Computed values

| crystal | system | method | remark | ΔV_rel (q = +2, EF = EV) [Å3] | relaxation volume in charge state +2 with the Fermi level at the conduction band minimum [Å3] |
|---|---|---|---|---|---|
| α-alumina | Agᵢ defect, in the lowest form on its migration path | r2SCAN | a rival form or path lies close; not checked against measurements | 22.1 | 38.0 |